Simulation summary

Formula  System  Method  Remark  Initial-state ΔBE(In 1s) vs. the In mean in the defect-free film [eV]  Initial-state chemical shift of the In 1s XPS binding energy from the same atom's defect-free value [eV]
amorphous InGaZnO$_{4}$ with a low mass density of 4.75 g cm⁻³  In atom (with a share of the trapped electrons; neighbours O at 2.14, 2.16, 2.18, 2.33 and 2.41 Å; nearest metal In at 2.97 Å; 2.78 Å from the defect) at interstitial H (charge -1; as a hydroxyl; nearest metals Zn at 2.5 Å, In at 2.8 Å, Ga at 2.9 Å, In at 2.9 Å and Ga at 3.5 Å)  r²SCAN  not checked against measurements; a learned potential made the glass; it may ionize in a larger cell; metals trap two of the electrons, and in HSE06 such forms are almost never as stable as charge +1; includes a lasting rearrangement of the glass; without the cell's charged background, about 0.2 eV higher per unit of positive charge; with the core hole its sign may differ  0.20  0.33